First-principles data

Ag2InMnS4 (I-4) by DFT (r2SCAN) (remark: metallic, and in good metals electrons carry most of the heat) => ratio of bulk to shear moduli (K/G) 5.50, compressional wave velocity 4.05 km/s, sound velocity v_T (shear mode) 1.55 km/s, Debye velocity 1.76 km/s, Debye temperature θ_D 184 K, κ_L,min 0.49 W m-1 K-1
Al6Fe6Ti (Immm) by DFT (r2SCAN) (remark: metallic, and in good metals electrons carry most of the heat) => ratio of bulk to shear moduli (K/G) 1.42, compressional wave velocity 7.13 km/s, sound velocity v_T (shear mode) 4.30 km/s, Debye velocity 4.75 km/s, Debye temperature θ_D 595 K, κ_L,min 1.5 W m-1 K-1
Mn2S6Ti (P-3m1) by r²SCAN+rVV10 => ratio of bulk to shear moduli (K/G) 1.43, compressional wave velocity 4.70 km/s, sound velocity v_T (shear mode) 2.83 km/s, Debye velocity 3.13 km/s, Debye temperature θ_D 352 K, κ_L,min 0.82 W m-1 K-1
Co2B2O5 (P-1) by r²SCAN+U => ratio of bulk to shear moduli (K/G) 2.82, compressional wave velocity 7.06 km/s, sound velocity v_T (shear mode) 3.46 km/s, Debye velocity 3.89 km/s, Debye temperature θ_D 542 K, κ_L,min 1.7 W m-1 K-1
Cu2PSe3 (Imm2) by DFT (r2SCAN) (remark: metallic, and in good metals electrons carry most of the heat) => ratio of bulk to shear moduli (K/G) 2.34, compressional wave velocity 4.37 km/s, sound velocity v_T (shear mode) 2.28 km/s, Debye velocity 2.55 km/s, Debye temperature θ_D 277 K, κ_L,min 0.66 W m-1 K-1
Cs2IO6Rb3 (C2/m) by DFT (r2SCAN) => ratio of bulk to shear moduli (K/G) 2.18, compressional wave velocity 3.53 km/s, sound velocity v_T (shear mode) 1.88 km/s, Debye velocity 2.10 km/s, Debye temperature θ_D 228 K, κ_L,min 0.54 W m-1 K-1
Sc2Zn5Zr (I4/mmm) by DFT (r2SCAN) (remark: metallic, and in good metals electrons carry most of the heat) => ratio of bulk to shear moduli (K/G) 2.40, compressional wave velocity 4.84 km/s, sound velocity v_T (shear mode) 2.51 km/s, Debye velocity 2.81 km/s, Debye temperature θ_D 324 K, κ_L,min 0.83 W m-1 K-1
CoGa2Ni (Fm-3m) by DFT (r2SCAN) (remark: metallic, and in good metals electrons carry most of the heat) => ratio of bulk to shear moduli (K/G) 2.22, compressional wave velocity 5.55 km/s, sound velocity v_T (shear mode) 2.94 km/s, Debye velocity 3.29 km/s, Debye temperature θ_D 429 K, κ_L,min 1.2 W m-1 K-1
LaMg4Sr3 (P4/mmm) by DFT (r2SCAN) (remark: metallic, and in good metals electrons carry most of the heat) => ratio of bulk to shear moduli (K/G) 1.62, compressional wave velocity 3.78 km/s, sound velocity v_T (shear mode) 2.20 km/s, Debye velocity 2.44 km/s, Debye temperature θ_D 221 K, κ_L,min 0.42 W m-1 K-1
AuLa2PdZn4 (Amm2) by DFT (r2SCAN) (remark: metallic, and in good metals electrons carry most of the heat) => ratio of bulk to shear moduli (K/G) 3.17, compressional wave velocity 3.64 km/s, sound velocity v_T (shear mode) 1.72 km/s, Debye velocity 1.93 km/s, Debye temperature θ_D 211 K, κ_L,min 0.53 W m-1 K-1
B6Cr2Pr (Immm) by DFT (r2SCAN) (remark: metallic, and in good metals electrons carry most of the heat) => ratio of bulk to shear moduli (K/G) 1.08, compressional wave velocity 8.69 km/s, sound velocity v_T (shear mode) 5.59 km/s, Debye velocity 6.14 km/s, Debye temperature θ_D 860 K, κ_L,min 2.4 W m-1 K-1
In3Se2Te2 (C2/m) by r²SCAN+rVV10 (remark: metallic, and in good metals electrons carry most of the heat) => ratio of bulk to shear moduli (K/G) 1.88, compressional wave velocity 3.48 km/s, sound velocity v_T (shear mode) 1.94 km/s, Debye velocity 2.16 km/s, Debye temperature θ_D 212 K, κ_L,min 0.45 W m-1 K-1
ZrNF (R-3m) by DFT (r2SCAN) => ratio of bulk to shear moduli (K/G) 2.53, compressional wave velocity 6.95 km/s, sound velocity v_T (shear mode) 3.54 km/s, Debye velocity 3.96 km/s, Debye temperature θ_D 518 K, κ_L,min 1.5 W m-1 K-1
B7FeNb3 (Cmcm) by DFT (r2SCAN) (remark: metallic, and in good metals electrons carry most of the heat) => ratio of bulk to shear moduli (K/G) 1.39, compressional wave velocity 9.17 km/s, sound velocity v_T (shear mode) 5.56 km/s, Debye velocity 6.14 km/s, Debye temperature θ_D 878 K, κ_L,min 2.6 W m-1 K-1
Ba2CaTe4Y (P2/m) by r²SCAN+rVV10 (remark: metallic, and in good metals electrons carry most of the heat) => ratio of bulk to shear moduli (K/G) 1.74, compressional wave velocity 3.76 km/s, sound velocity v_T (shear mode) 2.15 km/s, Debye velocity 2.38 km/s, Debye temperature θ_D 215 K, κ_L,min 0.41 W m-1 K-1
Rh4ScZn3 (R-3m) by DFT (r2SCAN) (remark: metallic, and in good metals electrons carry most of the heat) => ratio of bulk to shear moduli (K/G) 2.46, compressional wave velocity 5.37 km/s, sound velocity v_T (shear mode) 2.76 km/s, Debye velocity 3.09 km/s, Debye temperature θ_D 382 K, κ_L,min 1.0 W m-1 K-1
MgO6SiTe (P-31c) by DFT (r2SCAN) => ratio of bulk to shear moduli (K/G) 1.65, compressional wave velocity 7.36 km/s, sound velocity v_T (shear mode) 4.26 km/s, Debye velocity 4.72 km/s, Debye temperature θ_D 648 K, κ_L,min 1.9 W m-1 K-1
BaCu2S3 (Immm) by DFT (r2SCAN) (remark: metallic, and in good metals electrons carry most of the heat) => ratio of bulk to shear moduli (K/G) 3.28, compressional wave velocity 4.48 km/s, sound velocity v_T (shear mode) 2.09 km/s, Debye velocity 2.35 km/s, Debye temperature θ_D 257 K, κ_L,min 0.65 W m-1 K-1
Br5Hg2I4Tl5 (I4/mcm) by r²SCAN+rVV10 => ratio of bulk to shear moduli (K/G) 2.64, compressional wave velocity 2.11 km/s, sound velocity v_T (shear mode) 1.06 km/s, Debye velocity 1.19 km/s, Debye temperature θ_D 108 K, κ_L,min 0.22 W m-1 K-1
AuInSc2 (P4/mmm) by DFT (r2SCAN) (remark: metallic, and in good metals electrons carry most of the heat) => ratio of bulk to shear moduli (K/G) 2.34, compressional wave velocity 4.18 km/s, sound velocity v_T (shear mode) 2.18 km/s, Debye velocity 2.44 km/s, Debye temperature θ_D 263 K, κ_L,min 0.63 W m-1 K-1
NiO8P2Sb (P21/m) by r²SCAN+U => ratio of bulk to shear moduli (K/G) 1.37, compressional wave velocity 5.10 km/s, sound velocity v_T (shear mode) 3.10 km/s, Debye velocity 3.43 km/s, Debye temperature θ_D 446 K, κ_L,min 1.2 W m-1 K-1
PdSn2Sr2 (C2/m) by DFT (r2SCAN) (remark: metallic, and in good metals electrons carry most of the heat) => ratio of bulk to shear moduli (K/G) 2.02, compressional wave velocity 3.68 km/s, sound velocity v_T (shear mode) 2.01 km/s, Debye velocity 2.24 km/s, Debye temperature θ_D 217 K, κ_L,min 0.45 W m-1 K-1
ZrMnAs2 (P4/nmm) by DFT (r2SCAN) (remark: metallic, and in good metals electrons carry most of the heat) => ratio of bulk to shear moduli (K/G) 1.79, compressional wave velocity 5.21 km/s, sound velocity v_T (shear mode) 2.95 km/s, Debye velocity 3.28 km/s, Debye temperature θ_D 376 K, κ_L,min 0.92 W m-1 K-1
F6LiW (P-1) by r²SCAN+U => ratio of bulk to shear moduli (K/G) 0.90, compressional wave velocity 2.88 km/s, sound velocity v_T (shear mode) 1.93 km/s, Debye velocity 2.10 km/s, Debye temperature θ_D 267 K, κ_L,min 0.68 W m-1 K-1
HgRb2Te (Fm-3m) by r²SCAN+rVV10 => ratio of bulk to shear moduli (K/G) 1.74, compressional wave velocity 2.36 km/s, sound velocity v_T (shear mode) 1.35 km/s, Debye velocity 1.50 km/s, Debye temperature θ_D 132 K, κ_L,min 0.25 W m-1 K-1
TiV2S4 (C2/m) by DFT (r2SCAN) => ratio of bulk to shear moduli (K/G) 1.67, compressional wave velocity 6.33 km/s, sound velocity v_T (shear mode) 3.65 km/s, Debye velocity 4.05 km/s, Debye temperature θ_D 468 K, κ_L,min 1.1 W m-1 K-1
InLa3Y2 (P-1) by DFT (r2SCAN) (remark: metallic, and in good metals electrons carry most of the heat) => ratio of bulk to shear moduli (K/G) 2.02, compressional wave velocity 3.16 km/s, sound velocity v_T (shear mode) 1.73 km/s, Debye velocity 1.93 km/s, Debye temperature θ_D 179 K, κ_L,min 0.36 W m-1 K-1
Ba2Hg3O14Pd7 (C2/m) by DFT (r2SCAN) (remark: metallic, and in good metals electrons carry most of the heat) => ratio of bulk to shear moduli (K/G) 2.89, compressional wave velocity 4.26 km/s, sound velocity v_T (shear mode) 2.07 km/s, Debye velocity 2.33 km/s, Debye temperature θ_D 287 K, κ_L,min 0.80 W m-1 K-1
Mo4NbTa2W2 (C2/m) by DFT (r2SCAN) (remark: metallic, and in good metals electrons carry most of the heat) => ratio of bulk to shear moduli (K/G) 2.26, compressional wave velocity 5.48 km/s, sound velocity v_T (shear mode) 2.89 km/s, Debye velocity 3.23 km/s, Debye temperature θ_D 379 K, κ_L,min 0.97 W m-1 K-1
Ba2Cu2NbNdO8 (P4/mmm) by DFT (r2SCAN) => ratio of bulk to shear moduli (K/G) 1.77, compressional wave velocity 6.00 km/s, sound velocity v_T (shear mode) 3.41 km/s, Debye velocity 3.79 km/s, Debye temperature θ_D 474 K, κ_L,min 1.3 W m-1 K-1
CuZn2F6 (P21/c) by DFT (r2SCAN) => ratio of bulk to shear moduli (K/G) 2.89, compressional wave velocity 4.46 km/s, sound velocity v_T (shear mode) 2.17 km/s, Debye velocity 2.44 km/s, Debye temperature θ_D 316 K, κ_L,min 0.93 W m-1 K-1
ordered Ba2AuAs0.5P0.5 (P2/m) by r²SCAN+rVV10 => ratio of bulk to shear moduli (K/G) 1.93, compressional wave velocity 2.89 km/s, sound velocity v_T (shear mode) 1.60 km/s, Debye velocity 1.78 km/s, Debye temperature θ_D 160 K, κ_L,min 0.31 W m-1 K-1